DFT results

At the ωB97M-V//r2SCAN+rVV10 level, the reaction PH3(g) + Cl* → PH2* + HCl(g) (exchange with a surface group; the two bonds swap partners) at a surface Si atom on chlorine-passivated silicon (001) surface with 2×1 periodicity (slab model with a 2.36 nm² lateral cell) (remark: not checked against measurements) shows a pre-reaction adsorption energy, negative when bound of -0.14 eV, an E(separated products) − E(separated reactants) of 0.46 eV and a reaction energy to the adsorbed product state, referenced to the separated reactants, before desorption of 0.72 eV.